NiRhYB2C (I-4m2, #119) by DFT-LDA -> N(E) within ~0.2 eV of E_F 0.210 states/eV per atom
Al2ZnNiEu (I4mm, #107) by GGA-PBEsol -> N(E) within ~0.2 eV of E_F 1.339 states/eV per atom, spin polarization P close to the Fermi level 52.62 %, isotropic shear modulus μ (Hill approximation) 35.23 GPa, Young's modulus (Voigt–Reuss–Hill average) 92.39 GPa, C11 114.7 GPa, C12 59.73 GPa
Nb8TiHf (Cmmm, #65), (010)-plane biaxial strain: +4.5% by HSE03 -> N(E) within ~0.2 eV of E_F 1.181 states/eV per atom, strain energy E_s 27.95 meV/atom, average in-plane stress (tensile positive) 5.989 GPa
VPd2 (Immm), -0.8% uniaxial strain along [001] by r2SCAN meta-GGA -> N(E) within ~0.2 eV of E_F 0.810 states/eV per atom, mean magnitude of the group velocity on the Fermi surface 4.151 10⁵ m/s, strain energy E_s 0.524 meV/atom, uniaxial stress (tension positive) -1.508 GPa
YLaMg4 (F-43m, #216), (110)-plane biaxial strain: -1.5% by GGA-PBEsol -> N(E) within ~0.2 eV of E_F 1.054 states/eV per atom, strain energy E_s 2.880 meV/atom, average in-plane stress (tensile positive) -1.222 GPa
FeB-type MnB, (100)-plane biaxial strain: +1% by HSE06 hybrid DFT -> N(E) within ~0.2 eV of E_F 0.265 states/eV per atom, spin polarization P close to the Fermi level -26.91 %, highest spin moment of any atom 3.389 μ_B
NbWS2Se2 (P-6m2, #187) by SCAN -> N(E) within ~0.2 eV of E_F 0.429 states/eV per atom
InNiGe (F-43m, #216) by optPBE-vdW -> N(E) within ~0.2 eV of E_F 0.390 states/eV per atom, mean magnitude of the group velocity on the Fermi surface 8.341 10⁵ m/s, isotropic shear modulus μ (Hill approximation) 26.12 GPa, Young's modulus (Voigt–Reuss–Hill average) 70.96 GPa, C11 131.2 GPa, C12 59.61 GPa
SnCdAsSb (R3m, #160), [0001] axis strained by +4.5%, remaining dimensions unchanged by PBEsol+D3(BJ) -> N(E) within ~0.2 eV of E_F 0.102 states/eV per atom, strain energy E_s 13.71 meV/atom, uniaxial stress (tension positive) 3.259 GPa
Pd2BaP2 (I4/mmm, #139) by GGA-PBEsol -> N(E) within ~0.2 eV of E_F 0.684 states/eV per atom, isotropic shear modulus μ (Hill approximation) 30.03 GPa, Young's modulus (Voigt–Reuss–Hill average) 78.72 GPa, C11 136.2 GPa, C12 31.11 GPa, C13 56.72 GPa
Al7AuCa2 (P4mm, #99) by BLYP -> N(E) within ~0.2 eV of E_F 0.233 states/eV per atom
Ag5Co (Cmmm, #65) by HSEsol (remark: not the ground state) -> N(E) within ~0.2 eV of E_F 0.244 states/eV per atom, highest spin moment of any atom 2.066 μ_B
MoTa (Fd-3m, #227) by GGA-PBEsol -> N(E) within ~0.2 eV of E_F 0.691 states/eV per atom, mean magnitude of the group velocity on the Fermi surface 6.930 10⁵ m/s, isotropic shear modulus μ (Hill approximation) 74.92 GPa, Young's modulus (Voigt–Reuss–Hill average) 204.0 GPa, C11 385.6 GPa, C12 174.9 GPa
ZrPtGa (P63/mmc), +1.5% uniaxial strain along [11-20] by r2SCAN+SOC -> N(E) within ~0.2 eV of E_F 0.536 states/eV per atom, uniaxial stress (tension positive) 3.180 GPa
GaPtHf (P-6m2, #187) by MS2 -> N(E) within ~0.2 eV of E_F 0.533 states/eV per atom, mean magnitude of the group velocity on the Fermi surface 4.996 10⁵ m/s
HfCu2P2 (P-3m1, #164) by BEEF-vdW -> N(E) within ~0.2 eV of E_F 0.121 states/eV per atom